First-principles data

Sc5GaN6 in Pmmm, neutral Sc vacancy (site 2 of 3), 48-atom cell; r2SCAN; mean radial shift ⟨Δr⟩ of the defect's first neighbours (negative if inward): 0.111 Å; maximum host-atom displacement: 0.138 Å
A15 V3Ge in Pm-3n, Be substituting for Ge, 1 in 8; TM (remark: doubtful: it includes the strain energy of another functional's geometry); substitutional energy: 2.15 eV